With r2SCAN, we obtain for Nb2TiSiC4 (P3m1, no. 156) (+3% [1-100]/[0001] shear strain) a calculated band-gap energy of 0.00 eV.

Calculations on YTeF (P6_3mc, no. 186) with WC yield a calculated band-gap energy of 1.33 eV.

Calculations on rock-salt CdS (Fm-3m, no. 225) (uniaxial strain ε = +1.5% along [001]) with TASK yield a calculated band-gap energy of 1.21 eV. Experiment gives unstrained CdS (wurtzite, zincblende) a band gap of 2.42 eV (300 K, direct).

Calculations on WTi2Si6 (C222) with PBEsol+DMFT yield a calculated band-gap energy of 0.00 eV.

Calculations on Ti4Mg3 intermetallic (P6/mmm, no. 191) (at the lattice parameters of Ti4Al3) with rMS-RPBEl yield a calculated band-gap energy of 0.00 eV.

Calculations on Ga3BP4 (R3m, no. 160) (under uniaxial strain of +2% in the [0001] direction, other dimensions fixed) with evGW@r2SCAN yield a calculated band-gap energy of 1.82 eV.

With HSE06, we obtain for Ra2HgSeO6 (Fm-3m, no. 225) (remark: doubtful) a calculated band-gap energy of 0.23 eV.

Calculations on the titanium tantalum carbide TiTa2C3 (C2/m, no. 12) with HSE06 yield a calculated band-gap energy of 0.00 eV.

With PBEsol, we obtain for SrBO3 (P1, no. 1) a calculated band-gap energy of 3.85 eV.

Calculations on the cadmium lead selenide CdPb3Se4 (Pm-3m, no. 221) with HSE06 yield a calculated band-gap energy of 0.00 eV.

With HSE06, we obtain for Ir7Cu intermetallic (Fm-3m, no. 225) a calculated band-gap energy of 0.00 eV.

Calculations on the magnesium strontium fluoride MgSrF2 (R-3m, no. 166) with AM05 yield a calculated band-gap energy of 0.00 eV.

Calculations on the sodium cadmium tin sulfide Na2CdSnS4 (I-4, no. 82) with DSH yield a calculated band-gap energy of 3.95 eV.

Calculations on Ni2PdIn intermetallic (P4/mmm, no. 123) (at the lattice parameters of Ni2AuIn) with HSE06 yield a calculated band-gap energy of 0.00 eV.

With HSE06, we obtain for RbLiCdS2 (I-4m2) a calculated band-gap energy of 3.05 eV.

With LDA, we obtain for YAsV2O8 (I-4m2, no. 119) a calculated band-gap energy of 2.47 eV.

With HSE06, we obtain for Sr3SSe2 (P-3m1, no. 164) (at a pressure of 2 GPa) a calculated band-gap energy of 3.07 eV.

Calculations on Hf2ZrGa3 intermetallic (Cmmm, no. 65) (under biaxial strain of +0.75% in the (001) plane) with r2SCAN yield a calculated band-gap energy of 0.00 eV.

With AM05, we obtain for Ta2Pd intermetallic (I4/mmm, no. 139) a calculated band-gap energy of 0.00 eV.

Calculations on the cadmium bismuth phosphide CdBiP (I2_12_12_1, no. 24) with HSEsol yield a calculated band-gap energy of 0.00 eV.

With LDA, we obtain for TiCo5 intermetallic (Cmmm, no. 65) a calculated band-gap energy of 0.00 eV.

Calculations on OsTlOCl4 (C2/m, no. 12) (under biaxial strain of +1% in the (100) plane) with HISS yield a calculated band-gap energy of 0.00 eV.

With HSE06, we obtain for the yttrium zirconium phosphide Y2ZrP3 (I4/mmm, no. 139) (under biaxial strain of +0.5% in the (001) plane) a calculated band-gap energy of 0.00 eV.

Calculations on rock-salt ZrC (uniaxial strain ε = -1% along [111]) with r2SCAN yield a calculated band-gap energy of 0.00 eV.